DFT (PBEsol) predicts that a hexagonal Pu<sub>2</sub>O<sub>3</sub>(10-11) slab (slab thickness = 8.5 Å) has a largest local magnetic moment (spin contribution) of 4.150 μB.
DFT (PBEsol) predicts that MnPt<sub>5</sub> (C2/m) (remark: not the ground state) has a magnetic moment per atom of 0.7 Bohr magnetons per atom.
PBEsol+D3(BJ) predicts that ordered Mg<sub>0.25</sub>Zn<sub>0.5</sub>Hg<sub>0.25</sub>Se<sub>0.25</sub>Te<sub>0.75</sub> (Pm) has a computed bandgap energy of 0.6 eV.
MS-B86bl gives VCr (Fd-3m) (remark: doubtful: it includes the strain energy of another functional's geometry) a ΔH<sub>f</sub> of 0.0 eV/atom.
DFT (PBEsol) predicts that La<sub>2</sub>PtSe (R-3m) has an elastic constant C<sub>33</sub> of 121.7 GPa, an elastic constant C<sub>44</sub> of 24.72 GPa, a ν (Hill average) of 0.332, a v<sub>L</sub> (polycrystal) of 3.583 km s⁻¹, an isotropic aggregate V<sub>S</sub> of 1.796 km s⁻¹ and a Debye temperature from elastic constants of 199.0 K.
r2SCAN meta-GGA predicts that Fe substituting for Mn in MnPtNi2N (P4/mmm) (1 in 8) has a unit-cell parameter a of 3.805 Å, a unit cell dimension c of 7.742 Å, an average of the 2 shortest interatomic distances from the doping site of 1.932 Å and a volume change per atom of -0.289 %.
WC predicts that GaSn<sub>2</sub>Bi (I-42d) has a density of states within about 0.2 eV of the Fermi energy of 0.122 states/eV per atom.
DFT-LDA predicts that W substituting for Hf (13-fold site) in Hf5Te4 (I4/m) (1 in 15) has a density of states within about 0.4 eV of the Fermi energy of 0.536 states/eV per atom.
MGGAC predicts that a (11-20) slab of FrCrSe<sub>2</sub> (around 8 Å in thickness, indices relative to the ordered structure's axes, outermost Fr exchanged for Cs) has a magnetic moment per atom of 0.8 Bohr magnetons per atom.
PET-OMat-S (machine-learned potential) gives a Sr<sub>2</sub>CeO<sub>4</sub>(010) slab (Pbam) (slab thickness = 5.1 Å) a surface energy per unit area of 0.8 J/m2.
mBEEF gives Ca<sub>5</sub>GaGe<sub>2</sub> (I4/mcm) (remark: doubtful: the average over energy may be far from the value at the Fermi level itself, and can even change the other way) a density of states within about 0.4 eV of the Fermi energy of 0.580 states/eV per atom.
DFT (PBEsol) gives the (110) surface of antifluorite Mg2Ge (Fm-3m) (6.7 Å film) a surface energy per unit area of 0.9 J/m2.